{"compound": "gas-phase oxidative addition Rh(MeCp) + HI → RhH(MeCp)I", "method": "ωB97M-V//ωB97X-D3(BJ)", "remark": "this method missed its lab check on transition metals' reaction enthalpies", "enthalpy change of the reaction at 298 K [kJ/mol]": -221.9, "free enthalpy of reaction ΔrG at 100 °C and 1 bar [kJ/mol]": -163.4, "free enthalpy of reaction ΔrG at 200 °C and 1 bar [kJ/mol]": -147.1, "free enthalpy of reaction ΔrG at 300 °C and 1 bar [kJ/mol]": -130.7, "free enthalpy of reaction ΔrG at 400 °C and 1 bar [kJ/mol]": -114.4}
{"compound": "F_O in amorphous Ga-Zn oxide (Ga:Zn = 5:1)", "system": "O site, d(Ga–O) = 1.85, 1.86, 1.96 Å in the defect-free cell, EF = E_CBM, chemical potentials from ½F₂ and ½O₂", "method": "HSE06 (relaxed in HSE06)", "remark": "a learned potential made the glass; not checked against measurements; one site in one model; may include the glass's own relaxation", "formation energy in charge state +1 [eV]": 0.25, "formation energy in charge state -1 [eV]": 0.52}
{"compound": "alpha-BeO", "system": "C_Be, charge state +2, free-carrier scattering neglected, defect concentration 1 × 10²⁰ cm⁻³", "method": "PBEsol (partly with r2SCAN force constants) + T-matrix and Boltzmann transport", "remark": "the same calculation in r2SCAN missed its lab check on dopants that give free carriers; the defect's scattering is probably a little low", "in-plane (⊥ c) lattice thermal conductivity at 300 K [W/mK]": 194, "lattice thermal conductivity along the c axis at 300 K [W/mK]": 189}
{"compound": "otherwise passivated Si(001)-(2×1):H surface", "system": "reaction Si2Cl6(g) → Si2Cl5* + Cl* (dissociative adsorption) at the two atoms of one dimer (bare Si and bare Si), calculated in a cell of 2.36 square nanometers", "method": "transition-state theory on HSE06-D3(BJ)//r2SCAN+rVV10 with a ωB97M-V cluster correction", "remark": "r2SCAN+rVV10 missed its lab check on barriers", "base-10 log of the elementary-step rate constant, in s⁻¹, from the adsorbed initial state at 800 °C": 10.6, "base-10 log of the elementary-step rate constant, in s⁻¹, from the adsorbed initial state at 1000 °C": 10.8}
{"compound": "Al₅W", "space_group": "P6₃22", "system": "r2SCAN-relaxed structure", "method": "r2SCAN + spin-orbit coupling + Boltzmann transport with a constant mean free path", "remark": "the same calculation in r2SCAN missed its lab check", "ordinary Hall coefficient R0 at 295 K in a weak field parallel to a (negative for electron-like carriers) [×10⁻¹⁰ m³/C]": -5.35, "initial slope dρ_H/dB of the ordinary Hall resistivity at 295 K for B ∥ c (negative if electron-like) [×10⁻¹⁰ m³/C]": -0.207, "direction-averaged ordinary low-field Hall coefficient RH at 295 K (negative for electrons) [×10⁻¹⁰ m³/C]": -3.64}
{"compound": "glassy Ga₂O₃", "system": "O atom (bonded to 3 Ga; 3.65 Å from the defect) at interstitial H (charge -1; as H on metal; nearest metals Ga at 1.7 Å, Ga at 1.8 Å, Ga at 2.6 Å, Ga at 3.2 Å and Ga at 3.4 Å)", "method": "r2SCAN", "remark": "not checked against measurements; a learned potential made the glass; usually not the lowest form at this charge; without the cell's charged background, about 0.2 eV higher per unit of positive charge; with the core hole its sign may differ", "O 1s binding energy shift without final-state effects, relative to the O average in the defect-free film [eV]": -0.32, "initial-state O 1s core-level binding energy shift relative to the same atom in the defect-free structure [eV]": -0.30}
{"compound": "Al₃V", "space_group": "I4/mmm", "system": "stoichiometric composition, Strukturbericht D0_22", "method": "r2SCAN + transition-state theory with r2SCAN vibrations", "remark": "this method missed its lab check on diffusion in compounds; a lower path may exist", "diffusion activation energy Q of Al in the c direction at 300 °C (net atomic transport, not tracer) [eV]": 3.22, "lg D of Al parallel to c at 100 °C, mass-transport diffusivity rather than tracer diffusivity, D in cm² s⁻¹": -44.1, "lg D of Al parallel to c at 300 °C, mass-transport diffusivity rather than tracer diffusivity, D in cm² s⁻¹": -28.9, "lg D of Al parallel to c at 400 °C, mass-transport diffusivity rather than tracer diffusivity, D in cm² s⁻¹": -24.7, "frequency factor D0 for net transport of aluminum along c, as distinct from tracer diffusion [cm²/s]": 0.2, "activation volume for net-transport (non-tracer) diffusion of Al along the c axis [atomic volumes]": 1.15}
{"compound": "low-density a-InGaZnO₄ model with ρ = 4.75 g·cm⁻³", "system": "O atom (bonded to 2 In and 1 Ga; to 2 In, 1 Ga and 1 Zn without the defect; 3.26 Å from the defect) at interstitial H (charge -1; as a hydroxyl; nearest metals Zn at 2.3 Å, Ga at 2.3 Å, In at 2.6 Å, In at 2.8 Å and In at 2.8 Å)", "method": "HSE06 on r2SCAN geometries", "remark": "such values missed their lab check; a learned potential made the glass; it may ionize in a larger cell; metals trap two of the electrons, and in HSE06 such forms are almost never as stable as charge +1; includes a lasting rearrangement of the glass; the sign means little, as η is near 1", "¹⁷O quadrupolar coupling constant C_Q [MHz]": -4.75}
{"compound": "non-crystalline In–Ga–Zn oxide with [In]:[Ga]:[Zn] = 1:3:2", "system": "Ga atom (neighbours O at 1.80, 1.81 and 1.81 Å; H at 1.72 Å; nearest metal Zn at 2.97 Å; 1.72 Å from the defect) at an O vacancy holding one H (charge -1; as H on metal; the missing O was bonded to 2 In, 1 Ga and 1 Zn; nearest metals Ga at 1.8 Å, In at 1.9 Å, Zn at 2.6 Å, In at 3.0 Å and Ga at 3.6 Å)", "method": "LAK on r2SCAN geometries", "remark": "such values missed their lab check; a learned potential made the glass; it may ionize in a larger cell; metals trap two of the electrons, and in HSE06 such forms are almost never as stable as charge +1", "⁷¹Ga quadrupolar coupling constant C_Q [MHz]": 26.1, "quadrupolar asymmetry parameter ηQ": 0.34}
{"compound": "PtSi", "space_group": "Pnma", "system": "Cu on Si's site", "method": "RPBE", "remark": "not checked against measurements; the crystal distorts easily, so it may depend on the cell", "formation energy relative to the most stable Cu site in the extreme Pt-rich limit, where a native defect has zero formation energy [eV]": 0.00, "formation energy relative to the most stable Cu site in the extreme Si-rich limit, where a native defect has zero formation energy [eV]": 0.34, "defect formation energy relative to the lowest-energy Cu site, with chemical potentials halfway between their extremes [eV]": 0.00}
{"compound": "amorphous In-Ga-O with In:Ga = 3:1", "system": "In atom (bonded to 4 O and 1 H; to 5 O without the defect; 2.03 Å from the defect) at an O vacancy holding one H (charge -1; as H on metal; the missing O was bonded to 4 In; nearest metals Ga at 1.6 Å, In at 2.2 Å, In at 2.3 Å, In at 2.6 Å and In at 3.7 Å)", "method": "HSE06 on r2SCAN geometries", "remark": "such values missed their lab check, which had only other elements; a learned potential made the glass; it may ionize in a larger cell; metals trap two of the electrons, and in HSE06 such forms are almost never as stable as charge +1", "quadrupole coupling constant C_Q of ¹¹⁵In [MHz]": 303}
{"compound": "gas-phase formation of MoO₂(CH₃O)Cl and HCl from MoO₂Cl₂ and CH₃OH by protonolysis", "method": "PBE0-D3(BJ)//ωB97X-D3(BJ)", "remark": "the same calculation in ωB97M-V missed its lab check on activation energies", "enthalpy barrier at 298 K with respect to the free reactants on the singlet potential energy surface [kJ/mol]": 23.4}
{"compound": "amorphous Al2O3 between TaN(001) electrodes with 4.8 more O per nm²", "system": "O atom (bonded to 1 Al at 1.73 Å and 1 Ta at 1.85 Å with an angle of 129°; 1.9 Å into the amorphous Al2O3 from the electrode's outer plane) in a stack", "method": "r2SCAN ΔSCF", "remark": "atoms' shifts narrowly missed their lab check; one small model of the interface; the stack has a lower, rebuilt form; the oxide's binding energies are probably too high", "O 1s BE (vs. EF, calibrated to one measured line) [eV]": 530.48}
{"compound": "amorphous Al2O3 with 7.2 OH per nm²", "system": "surface O atom (bonded to H and 2 Al; 2.4 Å below the surface's top heavy atom; one of 3 alike)", "method": "PBEsol ΔSCF on r2SCAN+rVV10 geometries", "remark": "one small patch, and a learned potential made the glass; the surface is metastable, as it has a lower form", "O 1s photoelectron peak position on a vacuum-referenced binding-energy scale calibrated with one experimental line [eV]": 537.48, "O 1s relative binding energy (substrate line set to zero) [eV]": 1.44}
{"compound": "dissociation of gaseous RuF(OH) into RuF and OH", "method": "r2SCAN-D4//ωB97X-D3(BJ)", "remark": "not checked against measurements", "0 K bond dissociation energy [eV]": 4.27}
{"compound": "wurtzite Al₀.₇₅Sc₀.₂₅N doped with Hf (6.25% of cation sites), charge-compensated by cation vacancies (2.08% of cation sites)", "system": "(0001) layer biaxially strained by -3%, one Al₃₂Sc₁₂Hf₃N₄₈ quasirandom cell, no configurational averaging", "method": "PBEsol", "remark": "the same calculation in r2SCAN+rVV10 missed its lab check", "ε∞ (E ⊥ c)": 5.42, "εzz^∞ (z ∥ c)": 5.74}